Calculated properties

| compound | symmetry | system | method | remark | result |
|---|---|---|---|---|---|
| amorphous In-Zn oxide (In:Zn = 1:2) | - | O atom (bonded to 2 In and 2 Zn; 3.37 Å from the defect) at an O vacancy holding two H (charge +2; as one H on metal and a hydroxyl; the missing O was bonded to 2 In and 2 Zn; nearest metals Zn at 2.0 Å, In at 2.1 Å, In at 2.6 Å, Zn at 3.0 Å and Zn at 3.0 Å) | r²SCAN | such values missed their lab check; a learned potential made the glass | ¹⁷O quadrupole coupling C_Q (eQV_zz/h) 2.44 MHz; quadrupolar asymmetry 0.35 |
| dissociation of adsorbed CH₃C(C)CH into adsorbed CH₃C(C)C and H on Ru(0001) | - | - | harmonic transition-state theory on optB88-vdW//rev-vdW-DF2 | the same calculation in rev-vdW-DF2 missed its lab check on barriers | log10 of the forward rate constant in s⁻¹ at 200 °C 6.8; log10 of the forward rate constant in s⁻¹ at 300 °C 7.9; log10 of the forward rate constant in s⁻¹ at 400 °C 8.7; log10(k_rev/s⁻¹) at 300 °C, per site at unit coverages 8.4 |
| SiH2OC(CH3)(CHC(CH3)(O)) adsorbed on Ru/Si-terminated CsCl-type RuSi(110) | - | - | rev-vdW-DF2 | - | longest carbon-carbon bond length in the adsorbate 1.52 Å; longest C-O bond length in the adsorbate 1.44 Å; intramolecular O–Si bond length of the adsorbed species 1.74 Å; longest Si-H bond length in the adsorbate 1.75 Å |
| clean Si(001)-(2×1) surface | - | band of the antisymmetric stretch of H bonded to two Si (one mode per cell) at the reacting site after the step Si2H6(g) → Si2H5* + H* (at the two atoms of one dimer (bare Si and bare Ge)), A_cell = 2.4 nm² | rev-vdW-DF2 | not checked against measurements; the product may have lower forms | IR intensity per cell with the field normal to the surface 84 km/mol |
| monoclinic hafnia | - | complex formed by a substitutional Sn impurity at the Hf site and an interstitial H atom (Sn(Hf)–Hᵢ), net charge +1 e | r²SCAN | such values missed their lab check, which had only other elements; the frozen core may make Hf's shifts 10 to 20% too large | initial-state chemical shift of the hafnium 4f binding energy for one atom 2.9 Å from the centre of the defect, referenced to the perfect lattice 0.28 eV; initial-state chemical shift of the hafnium 4f binding energy for one atom 3.1 Å from the centre of the defect, referenced to the perfect lattice 0.36 eV; initial-state chemical shift of the hafnium 4f binding energy for one atom 4.1 Å from the centre of the defect, referenced to the perfect lattice 0.19 eV |
| 6.25 cat% La-doped polar orthorhombic HfO₂ (Pca21) with charge-compensating vacancies on 1.56% of the oxygen sites and dopants sequentially filling neighboring cation layers perpendicular to the c axis | - | mechanically free Hf₃₀La₂O₆₃ cell, single-domain switching by way of Pbcm, oxygen traversing the cation layers | LDA | not checked against measurements | polarization switching barrier 144.4 meV per formula unit; ΔE between final and initial polarization states, E_final − E_initial, with dopants kept on their original sites -0.2 meV per formula unit; half the switched polarization along c 63.6 μC/cm2 |
| La-doped wurtzite Al₀.₇₅Sc₀.₂₅N with La on 12.5% of cation sites | - | zero stress, one Al₃₀Sc₁₂La₆N₄₈ special quasirandom structure (SQS) | GGA-PBEsol | not checked against measurements | lattice constant a 3.337 Å; unit-cell edge c 5.109 Å |
| MoSi₂(110) surface step NH₃(a) → NH₂(a) + H(a) (tetragonal phase, Mo/Si-terminated) | - | - | r2SCAN+rVV10//rev-vdW-DF2 | the same calculation in rev-vdW-DF2 missed its lab check | Ea from the adsorbed reactant 1.70 eV; saddle-point energy with respect to the gaseous reactant 0.44 eV |
| L21 Cu₂HfAl | - | relaxed using the r2SCAN functional | GGA-PBEsol | - | product of bulk resistivity and electron mean free path, ρ₀λ, for constant mean free path 11.7 ×10⁻¹⁶ Ω m² |
| gaseous In(C5Me5) | - | name: (pentamethylcyclopentadienyl)indium | binary-encounter-Bethe (BEB) theory on Hartree-Fock orbitals with an ωB97M-V threshold | not checked against measurements | kiz (Maxwellian, Te = 2 eV) 2.1e-15 m³/s; kiz (Maxwellian, Te = 3 eV) 1.1e-14 m³/s; kiz (Maxwellian, Te = 5 eV) 5.2e-14 m³/s; kiz (Maxwellian, Te = 10 eV) 2.2e-13 m³/s |
| rutile TiO2 with 1 Ba for Ti and 1 O vacancy in 8 formula units | - | lowest arrangement found, stress-free, space group Cm | r2SCAN+rVV10 | not checked against measurements; the rutile cell is partly reconstructed | average bond length dav of Ti 1.901 Å; shortest Ti bond length 1.709 Å; effective coordination number (ECoN) of Ti 4.9; Δr_max(Ti) from the ideal site 0.74 Å; average bond length dav of Ba 2.607 Å; shortest Ba bond length 2.461 Å |
| gaseous ZnEt(CF3) | - | name: ethyl(trifluoromethyl)zinc | r2SCAN-D4//ωB97X-D3(BJ) | not checked against measurements | adiabatic ionization potential 8.83 eV; EA_adiab 0.28 eV; vertical detachment energy (VDE) of the anion 1.22 eV |
| t-phase (P42/nmc) HfO₂ with W dopants on 12.5% and compensating vacancies on 6.25% of the cation sublattice | - | zero stress, one Hf₂₆W₄O₆₄ special quasirandom structure (SQS) | HSE06 on r2SCAN+rVV10 geometries | the same calculation in r2SCAN+rVV10 missed its lab check; the tetragonal cell is distorted, and is tetragonal only on average | energy relative to the polar o-phase (Pca2_1) 13.3 meV per formula unit |
| Cd-doped (101̄1)[12̄10] symmetric tilt GB in hcp Ti | - | solute coverage of one atom per 0.78 nm² | RPBE | only its sign in r2SCAN was checked against measurements; the host has moments that may be an artifact | free-surface minus interface segregation energy per solute atom (Rice-Wang, negative = embrittling), with the most stable site on either fracture surface -0.94 eV |
| gas-phase dissociation ZnEt(NCO)⁻ → Zn(NCO) + C2H5⁻ | - | - | ωB97M-V//ωB97X-D3(BJ) | not checked against measurements | ΔE of dissociation at 0 K 3.59 eV |
| Ni_5/α-cristobalite SiO₂(101), F coverage 4.9 per nm² | - | - | r2SCAN+rVV10 | this method missed its lab check; reactions weren't searched for, so a lower one may exist | relative energy of the surface-bond-cleaving geometry versus the lowest-lying intact geometry 0.03 eV |
| a-In–Ga–Zn–O with cation ratio In:Ga:Zn = 3:1:1 | - | In atom (bonded to 5 O and 1 H; to 5 O without the defect; 1.99 Å from the defect) at an O vacancy holding two H (charge +2; as one H on metal and a hydroxyl; the missing O was bonded to 3 In; nearest metals In at 1.8 Å, In at 2.5 Å, In at 2.7 Å, Zn at 3.3 Å and In at 3.5 Å) | HSE06 on r2SCAN geometries | such values missed their lab check, which had only other elements; a learned potential made the glass | ¹¹⁵In C_Q 217 MHz |
| amorphous In-Ga oxide (In:Ga = 1:2) | - | Ga atom (bonded to 6 O; 2.85 Å from the defect) at interstitial H (charge +1; as a hydroxyl; nearest metals Ga at 2.3 Å, In at 2.5 Å, In at 2.5 Å, Ga at 2.7 Å and Ga at 2.9 Å) | HSE06 on r2SCAN geometries | such values missed their lab check; a learned potential made the glass | ⁷¹Ga quadrupolar coupling constant C_Q 16.3 MHz |
| monoclinic ZrO2 | P21/c | Co on Zr's site, net spin 4 μB at charge -1 and 3 μB at charge -2 | DD-r2SCAN | the host also self-traps holes; such barriers missed their lab check, and real ones can be far lower | nonradiative hole capture barrier in the Marcus approximation, charge state -2 before capture 0.47 eV |
| wurtzite AlN | P63mc | C on Al's site, charge +1, no free-carrier scattering, 1e20 defects/cm³, averaged over directions | PBEsol (partly with r2SCAN force constants) + T-matrix and Boltzmann transport | the same calculation in r2SCAN missed its lab check on dopants that give free carriers; the defect's scattering is probably a little low | lattice thermal conductivity reduction at room temperature 31 %; excess thermal resistivity at room temperature 1.4 m K/kW |
| N vacancy near the Si₃N₄/GaN interface, polar faces of GaN | - | 6.0 Å into the GaN from interface 2, the N face, (000-1), of GaN against Si3N4, total charge +2, reaction: H in the N vacancy → the vacancy + H on a nearby anion | r²SCAN | one path at one site in one model; the products have a lower arrangement; only H's modes are counted; not checked against measurements | ZPE correction to Ea,fwd with ordinary hydrogen (protium) 0.017 eV; zero-point energy contribution to the forward reaction barrier for deuterium 0.012 eV; zero-point shift of the backward barrier, protium -0.154 eV; ZPE correction to the reverse activation energy (D) -0.109 eV; reaction ZPE change, products minus reactants, with ¹H 0.171 eV; ZPE correction to the reaction energy (D) 0.121 eV |
| splitting of W(C₂H₅)F₄* into co-products WF₄* and C₂H₅* on the (110) face of tungsten | - | - | r2SCAN+rVV10//rev-vdW-DF2 | the same calculation in rev-vdW-DF2 missed its lab check | Ea from the adsorbed reactant 0.21 eV |
| C₂H₄ → C₂H₃ + H (gas phase) | - | parent molecule: ethylene | r2SCAN-D4//ωB97X-D3(BJ) | not checked against measurements | dissociation energy at 0 K 4.47 eV |
| N on O's site in amorphous InGaZnO4 (cooled at 3 K/ps) | - | at an O site originally bonded to Ga at 1.85 Å, Zn at 1.97 Å, Zn at 2.14 Å, In at 2.21 Å | r²SCAN | a learned potential made the glass; not checked against measurements, and a related check on crystals missed; a single hole may be bound too weakly; one site in one model | trap depth Ec − Et (0/-1) 0.62 eV; trap level Et − Ev (0/-1) 0.81 eV |